Computed values

tetragonal NiP2Si (P-4m2), under biaxial strain of -0.5% in the (001) plane by DFT (r2SCAN) => average volume per atom 16.5 Å³/atom
monoclinic Ga2SSe (P2_1/m) by HSE06+D3(BJ) (remark: doubtful: it includes the strain energy of another functional's geometry) => heat of formation -0.74 eV per atom
tetragonal Ag2Ga2Pr (I4/mmm) by WC => magnetization M 0.46 μB per atom
orthorhombic CuMo (Pmma), in the MoIr lattice by WC => near-Fermi-level density of states (DOS, window half-width ≈ 0.2 eV) 0.778 states/eV per atom, avg. Fermi velocity v_F 3.749 10⁵ m/s
ZrAgZn (P-62m), +3.6% shear strain between [0001] and [1-100] by DFT (r2SCAN) => near-Fermi-level density of states (DOS, window half-width ≈ 0.2 eV) 0.751 states/eV per atom, strain energy 3.398 meV/atom, shear stress σ_s 1.672 GPa
orthorhombic AgS3SnTl (Cmcm), under biaxial strain of -1.6% in the (001) plane by DFT (PBEsol) (remark: doubtful: the gap is so narrow that the bands may be crossed or inverted) => calculated smallest direct gap 0.147 eV
monoclinic O6RuSb2Ti (C2/m) by DFT (r2SCAN) => calculated bandgap energy 0.00 eV
tetragonal AgLaMgSi2 (I-4m2) by PET-MAD-S 1.6 (machine-learned potential) => average volume per atom 20.5 Å³/atom